Simulation summary

- substitutional Cu on the Ni site of the Σ9(221)[1-10] symmetric tilt grain boundary in CsCl-type NiAl, 1.35 solute atoms per nm²: RPBE (remark: not checked against measurements; a lower structure may exist) ΔE_seg, most stable site, referenced to the like site in bulk NiAl (negative for binding) -0.32 eV